Calculated properties

[HISS] Mg₃LuSc₂N₃O₃ (space group C2/m, monoclinic): mean atomic volume = 10.9 A^3/atom
[LDA] TiTe (space group P4/nmm), sheet, 2 layers: density of states within about 0.2 eV of the Fermi energy = 0.901 states/eV per atom
[PBEsol] AgCu₇ (space group I4/mmm, tetragonal): K0 = 160 GPa
[r2SCAN] HfPd₉Zn₂ (space group P4/mmm, tetragonal), substitutional In impurity at the Pd site (site 2 of 4), 1 in 36: ΔE_sub = -1.46 eV
[r2SCAN] Ta2NbIn2Se6 (space group C2), Hf substituting for Ta, 1 in 6 (remark: doubtful: the cells may differ in a second way, such as a distortion that only some of them made, so their differences needn't come from the stated change): lattice constant c = 9.268 Å, change in average atomic volume = 4.538 %
[PET-OMAD-S+D3(BJ) (machine-learned potential)] Cu₃VSSe₃ (space group R3m, rhombohedral): elastic stiffness c44 = 27.80 GPa, VRH Poisson's ratio = 0.282, longitudinal sound speed in the polycrystalline material = 3.793 km s⁻¹, transverse acoustic velocity vT in polycrystalline form = 2.091 km s⁻¹, θD from elastic constants = 259.5 K
[r2SCAN] La₂Pt₂SiGe₃ (space group Amm2, orthorhombic): density ρ = 9.115 g/cm3, average nearest-neighbor distance = 2.666 Å, a-axis length = 4.384 Å, cell parameter along the b axis = 4.426 Å, lattice constant c = 17.16 Å, average distance between Si and its 3 nearest neighbours = 2.462 Å
[HSE06] La₁₂PdAuIn₄ (space group P6̄2m, hexagonal) (remark: doubtful: the cell and its end members may not have kept one structure): alloy formation enthalpy from the P6̄2m parent compounds La₆PdIn₂ and La₆AuIn₂ = -4.300 meV per atom